Computed values

When a C atom (in C10H14IrO4; bonded to H and 2 C; one of 2 alike) of the adsorbed product of the step N-H* + Ir(acac)3 → N-Ir(acac)2* + Hacac on β-Si3N4 (0001) facet functionalized with NH2 at 6.0/nm² and NH at 6.0/nm² (θ = 0.67 nm⁻²) is calculated with PBEsol ΔSCF on r2SCAN+rVV10 geometries (remark: its lab check passed, but had no case like this; the product may have lower forms; less sure, as electrons probably drifted into a level that the hole pulls down), the C 1s XPS peak position on a binding-energy scale zeroed at the adsorbate-free surface's vacuum level and calibrated with one measured line is 288.51 eV.